With DFT-r2SCAN, we obtain for an O atom (bonded to 1 In and 3 Zn; 1.77 Å from the defect) at interstitial H (charge -1; as a hydroxyl; nearest metals Zn at 2.2 Å, Zn at 2.3 Å, In at 2.5 Å, In at 2.6 Å and In at 2.6 Å) in a-In-Zn-O (cation ratio In:Zn = 1:3) (remark: such values missed their lab check; a learned potential made the glass; it may ionize in a larger cell; metals trap two of the electrons, and in HSE06 such forms are almost never as stable as charge +1; includes a lasting rearrangement of the glass) an oxygen-17 quadrupolar coupling C_Q of -2.58 MHz and a quadrupolar asymmetry parameter η_Q of 0.12.
With LAK on r2SCAN geometries, we obtain for an O atom (bonded to 3 In and 1 Ga; to 4 In without the defect; 3.00 Å from the defect) at an O vacancy holding one H (charge -1; as H on metal; the missing O was bonded to 3 In and 1 Ga; nearest metals In at 2.0 Å, Ga at 2.1 Å, In at 2.5 Å, In at 3.3 Å and In at 3.6 Å) in amorphous In-Ga oxide (In:Ga = 3:1) (remark: such values missed their lab check; a learned potential made the glass; it may ionize in a larger cell; metals trap two of the electrons, and in HSE06 such forms are almost never as stable as charge +1; includes a lasting rearrangement of the glass) an oxygen-17 quadrupolar coupling C_Q of 2.29 MHz.
Calculations on an O atom (bonded to 3 Ga; 3.83 Å from the defect) at an O vacancy (charge +2; the missing O was bonded to 4 Ga; nearest metals Ga at 2.1 Å, Ga at 2.2 Å, Ga at 2.3 Å, Ga at 2.4 Å and Ga at 3.3 Å) in Ga2O3 in the amorphous state with HSE06 on r2SCAN geometries (remark: such values missed their lab check; a learned potential made the glass) yield an oxygen-17 quadrupolar coupling C_Q of 5.70 MHz.
Calculations on an O atom (bonded to 2 In and 1 Ga; 3.28 Å from the defect) at interstitial H (charge -1; as a hydroxyl; nearest metals Zn at 2.3 Å, Ga at 2.3 Å, In at 2.6 Å, Ga at 2.7 Å and Ga at 3.2 Å) in amorphous InGaZnO4 with DFT-r2SCAN (remark: such values missed their lab check; a learned potential made the glass; it may ionize in a larger cell; metals trap two of the electrons, and in HSE06 such forms are almost never as stable as charge +1; includes a lasting rearrangement of the glass) yield an oxygen-17 quadrupolar coupling C_Q of 6.07 MHz and a quadrupolar asymmetry parameter η_Q of 0.51.